Simulation summary

crystal & space group & system & functional & remark & result & expt. \\
\hline
InOsO$_4$ & P$\bar{4}$2$_1$m & - & DFT (r2SCAN) & - & maximum local magnetic moment 1.16 Bohr magnetons; saturation magnetization 0.00 T; min(E$_{non}$-FM) − E$_{FM}$ -194 meV per magnetic atom & - \\
Y4Co19Ir & Cmmm & - & DFT (r2SCAN) & - & net magnetization 1.31 μB per atom & - \\
Y$_2$Cu$_5$Bi & Cmcm & - & DFT (r2SCAN) & - & formation energy per atom -0.38 eV per atom & - \\
CdGeN$_2$ & I$\bar{4}$2d & light: 520, lifetime: 1, gap: HSE06, bands: semilocal, hole mobility: 8 & a photovoltaic cell's simulation (drift-diffusion from r²SCAN+rVV10 and HSE06, with an input set by hand) & with an input set by hand & power conversion efficiency under 520 nm laser illumination 50.8 %; open-circuit photovoltage under laser excitation at 520 nm 1.59 V; short-circuit responsivity under a 520 nm laser 411 mA/W; J–V curve fill factor at a laser wavelength of 520 nm 78 % & - \\
TlFeO(CO3) & P6_3 & - & r²SCAN+U & - & net magnetization 0.00 μB per atom & - \\
LiMgCr$_6$GaC$_3$ & Ama2 & - & DFT (r2SCAN) & the magnetic order is undecided & maximum local magnetic moment 1.99 Bohr magnetons; saturation magnetization 0.00 T; magnitude of the spin polarization at the Fermi level 0.00 % & - \\
Rb$_2$HgP & P6$_3$/mmc & - & r²SCAN+rVV10 & - & formation energy per atom -0.38 eV per atom & - \\
TaMn$_6$Pd & Amm2 & - & DFT (r2SCAN) & - & shear modulus μ 46 GPa; Young modulus 120 GPa & - \\
Ag2Be2SnS5 & Pna21 & - & r²SCAN+rVV10 & - & net magnetization 0.00 μB per atom & - \\
Y3Pt4Ge4 & Immm & - & DFT (r2SCAN) & - & net magnetization 0.00 μB per atom & - \\
Ir$_2$VO$_7$ & Pna2$_1$ & - & r²SCAN+rVV10 & - & net magnetization 0.00 μB per atom & - \\
VFe$_2$Ni$_9$ & P$\bar{3}$m1 & - & DFT (r2SCAN) & - & mean atomic volume 10.9 A^3/atom & - \\
ScRuIr$_5$SnB & Imm2 & - & DFT (r2SCAN) & - & shear modulus μ 129 GPa; Young modulus 334 GPa & - \\
Co$_4$PdZn$_5$ & P2$_1$ & - & DFT (r2SCAN) & - & K$_0$ 147 GPa & - \\
Tl$_3$LuCd$_4$Zn$_6$Mn$_2$Sc$_2$S$_{18}$ & R$\bar{3}$m & - & DFT (r2SCAN) & - & maximum local magnetic moment 4.14 Bohr magnetons; saturation magnetization 0.00 T; min(E$_{non}$-FM) − E$_{FM}$ -116 meV per magnetic atom & - \\
NiInO$_3$ & R3 & - & r²SCAN+U & - & net magnetization 0.00 μB per atom & - \\
CaMnAl$_2$O$_6$ & C2/m & - & r²SCAN+U+rVV10 & - & maximum local magnetic moment 2.63 Bohr magnetons; saturation magnetization 0.00 T; min(E$_{non}$-FM) − E$_{FM}$ -1 meV per magnetic atom & - \\
NiBeSi & Pnma & - & DFT (r2SCAN) & - & formation energy per atom -0.29 eV per atom & - \\
L21 Co$_2$VAl & - & - & DFT (r2SCAN) & - & mean atomic volume 11.7 A^3/atom & - \\
VN2O7 & P1 & - & r²SCAN+U+rVV10 & - & density 2.34 g/cc; E$_{hull}$ (compound itself excluded from the hull) 50 meV per atom & - \\
theta-TaN & - & - & DFT (r2SCAN) & - & formation energy per atom -1.34 eV per atom & TaN (phase not stated): formation enthalpy -252 kJ/mol (298 K) \\
HfZr$_3$W$_3$ & P6mm & - & DFT (r2SCAN) & - & K$_0$ 162 GPa & - \\
PdTiO$_4$ & Cmmm & - & hybrid DFT (HSE06) & - & calculated minimum direct band gap 1.32 eV; calculated E$_{gap}$ with SO coupling 1.32 eV; density 5.84 g/cc; E$_{hull}$ (compound itself excluded from the hull) 94 meV per atom & - \\
LuScVFe$_3$ & P2$_1$3 & (1 0 0) surface & DFT (r2SCAN) & - & E$_{surf}$ 2.04 J m-2 & - \\
Pt$_2$BeSi & Pmn2$_1$ & - & DFT (r2SCAN) & - & shear modulus μ 70 GPa; Young modulus 186 GPa & - \\
ZrTiGe$_2$N$_5$ & P2$_1$/m & - & DFT (r2SCAN) & - & density 5.53 g/cc; E$_{hull}$ (compound itself excluded from the hull) 74 meV per atom; total density of states (TDOS) at E$_F$ 0.14 per eV per atom & - \\
ice VIII (H$_2$O) & - & (1 0 1) surface & DFT (r2SCAN) & - & ionization potential 8.31 eV & - \\
V4Pd3Cu & C222 & - & DFT (r2SCAN) & - & shear modulus μ 75 GPa; Young modulus 198 GPa & - \\
LuGa$_3$O$_6$ & Pna2$_1$ & - & DFT (r2SCAN) & - & calculated minimum direct band gap 3.52 eV & - \\
BiRuO5 & P21 & - & r²SCAN+rVV10 & - & net magnetization 0.00 μB per atom & - \\
V$_4$As$_3$ & Cmcm & - & DFT-PBEsol & - & formation energy per atom -0.54 eV per atom & - \\
LaThCo4B4 & F222 & - & DFT (r2SCAN) & - & mean atomic volume 12.7 A^3/atom & - \\